Computed values

Experimentally, CoCrFeO4 (spinel, Fd-3m) has a saturation moment per atom of 0.143 μB. Calculations on CoCrFeO<sub>4</sub> (space group P4<sub>1</sub>, no. 76) with r2SCAN+U yield a magnetisation of 0.16 T.
With r2SCAN meta-GGA, we obtain for Mn<sub>3</sub>Pt<sub>12</sub>Ru (space group P4/mmm, no. 123) a magnetisation of 0.87 T and a spin polarisation at Fermi level of 9 %.